Calculated properties

We ran PBE on a TiGeSi(0 0 1) slab (C2/c) (8.7 Å thick layer) and found that its γ_surf is 1.67 J/m2.
When a ZrGeTe(1 0 0) slab (P4/nmm) (3.8 Å thick layer) is calculated with MACE-MPA-0 (machine-learned potential), the γ_surf is 0.68 J/m2.